Crystal, Space group, Case, Functional, Result
WSiC2, P3m1, +1.5% biaxial strain in the (0001) plane, MACE-MPA-0 (machine-learned potential), strain energy per atom 5.760 meV/atom; direction-averaged in-plane stress σip (positive for tension) 5.114 GPa
Cs6OBr4, R-3c, -0.8% biaxial strain in the (0001) plane, PET-OMAD-S (machine-learned potential), strain energy per atom 0.365 meV/atom; direction-averaged in-plane stress σip (positive for tension) -0.181 GPa
HfPtS₂Te₂, -, "2D slab, in-plane uniaxial ε = +3%, ⊥ shortest lattice translation", PET-MAD-S 1.6 (machine-learned potential), strain energy per atom 4.340 meV/atom; uniaxial stress as force per unit width (positive for tension) 1.184 N/m
HfZr₂S₆, -, "2D slab, in-plane uniaxial ε = +1.5%, ⊥ shortest lattice translation", SevenNet-0 (machine-learned potential), strain energy per atom 1.598 meV/atom; uniaxial stress as force per unit width (positive for tension) 0.863 N/m
ordered Ge₀.₇₅Si₀.₂₅O₂, P2, "[001], [010] shear strain component = +4.5%", rigid-ion Morse (force field), strain energy per atom 4.967 meV/atom; shearing stress 3.837 GPa
ordered Ge₀.₅Si₀.₅O₂, I4̄, -2% biaxial strain parallel to (001), WC, strain energy per atom 1.215 meV/atom; direction-averaged in-plane stress σip (positive for tension) -0.645 GPa
NiAs-type TiAs, -, -0.8% biaxial strain parallel to (0001), PET-MAD-S 1.6 (machine-learned potential), strain energy per atom 1.257 meV/atom; direction-averaged in-plane stress σip (positive for tension) -1.329 GPa
L11 PtCu, R3̄m, +2% biaxial strain parallel to (0001), PET-MAD-S 1.6 (machine-learned potential), strain energy per atom 10.96 meV/atom; direction-averaged in-plane stress σip (positive for tension) 6.166 GPa